At the r²SCAN+SOC level, the neutral Y self-interstitial (Yᵢ) in tetragonal Y₂Au₃AgGa₄ (P4̄m2) (30 atoms per supercell) shows an average DOS within approximately ±0.4 eV of the Fermi level of 0.356 states/eV per atom.

At the r²SCAN+D3(BJ) level, the (010) surface of InAl4P2As3 (Cm) (8.0 Å film) shows an electron affinity of 4.10 eV.

According to rVV10, a 2D form of monoclinic ZrSn₄S₁₀ (C2/m) (1L) has an electron affinity of 5.93 eV.

According to DFT (r2SCAN), a (101̄1)-oriented trigonal SrTa₂O₆ surface (P3̄1m) (10.4 Å thick layer) has a valence band maximum below the vacuum level of 7.43 eV.

At the DFT (PBEsol) level, triclinic Cs₆Pt₃CP₅ (P1) (far configuration) shows a defect–defect interaction energy (negative if attractive) of -0.172 eV.

According to hybrid DFT (HSE06), the (110) surface of Cs2KInCl6 (Fm-3m) (11.5 Å film) has a computed direct gap E_g,dir of 4.836 eV.

At the DFT (r2SCAN) level, a neutral vacancy on the Rb sublattice (VRb) in trigonal Rb₂KAt₃ (P3̄m1) (24 atoms per supercell) shows an average outward relaxation of the first-neighbor shell around the defect of 0.067 Å and a largest host-atom relaxation distance of 0.070 Å.

According to r²SCAN-L, tetragonal Cs₂VCl₄Br₂ (I4/mmm) has an average DOS within approximately ±0.2 eV of the Fermi level of 0.578 states/eV per atom, an electron spin polarization in an energy window around E_F of 100 % and a highest spin magnetic moment among all atomic sites of 1.069 Bohr magnetons.

According to GW (G₀W₀@r²SCAN), a sheet of TeSe2 (C2/m) (2 layers) has a computed direct gap E_g,dir of 2.297 eV.

According to HSE03, a (101)-oriented tetragonal ThFe₂Ge₂ surface (I4/mmm) (3.8 Å thick layer) has a work function Φ of 4.54 eV.

According to DFT (r2SCAN), a (110) film of TiRh8 (about 11 Å thick ({100} on the underlying cubic axes)) has a work function Φ of 4.80 eV.

According to DFT (PBEsol), Au at the Hg position (AuHg) in orthorhombic CdHgOSe (Pca2₁) (1 in every 8 substituted) has a substitution energy E_sub of 1.17 eV.

According to SevenNet-0 (machine-learned potential), Mg4La2PtPd (Amm2) (remark: without LO-TO splitting) has a highest phonon wavenumber at q = 0 (without LO–TO splitting) of 217 cm^-1.

According to DFT-LDA, a (010)-oriented monoclinic Li₃OsO₄ surface (C2/m) (7.2 Å thick layer) (remark: not the ground state) has a net magnetic moment μ of 0.13 μ_B/atom.

According to DFT-LDA, a neutral vacancy on the Cu sublattice (VCu) (next to 9 Al and 3 Mo) in trigonal WMoCu₂Al₈ (P312) (36 atoms per supercell) has an average DOS within approximately ±0.4 eV of the Fermi level of 0.580 states/eV per atom.

According to DFT (r2SCAN), a (100)-oriented orthorhombic VRh₂Pt surface (Ama2) (4.3 Å thick layer) has an average DOS within approximately ±0.2 eV of the Fermi level of 1.316 states/eV per atom.

According to HISS, the (10-10) surface of W3Mo3Al2 (R32) (10.1 Å film) has a work function Φ of 4.41 eV.

At the DFT (PBEsol) level, a (001)-oriented orthorhombic ZrAgAl surface (Cmcm) (10.8 Å thick layer) shows a γ_surf of 1.60 J/m2.

At the WC level, Na2LiTeF (P4/mmm) shows a bulk modulus K of 35 GPa.

At the AM05 level, Ag at the Pd position (AgPd) in δ-Pd₂Al₃ (P3̄m1) (8.33% Ag-doped) shows an average DOS within approximately ±0.4 eV of the Fermi level of 0.234 states/eV per atom.

According to hybrid DFT (HSE06), a neutral vacancy on the Mo sublattice (VMo) (next to 2 Ir, 10 Mo and 2 Pt) in orthorhombic Mo₁₂Ir₂PtAl (Pmm2) (32-atom simulation cell, with respect to the elemental phases) (remark: doubtful: it includes the strain energy of another functional's geometry) has a formation energy of 2.44 eV.

At the DFT (r2SCAN) level, Sb at the Se position (SbSe) (site 4 of 7) in triclinic K₂Bi₈Se₁₃ (P1̄) (1 in every 26 substituted) shows a lattice constant a of 4.204 Å, a b lattice parameter of 12.21 Å, a c lattice constant of 13.97 Å, an average bond length at the dopant site (3 nearest neighbors) of 3.023 Å and a relative change in mean atomic volume of 0.182 %.

At the MACE-MPA-0 (machine-learned potential) level, orthorhombic La₂Ni₃Pd₂Au₂ (Fmm2) shows a V/N of 18.2 A^3/atom.

According to DFT (r2SCAN), N at the O position (NO) (site 8 of 8) in monoclinic MgZn₃W₄O₁₆ (P2) (1 in every 32 substituted) has a net spin magnetic moment per cell of 1 Bohr magnetons and a highest spin magnetic moment among all atomic sites of 0.626 Bohr magnetons.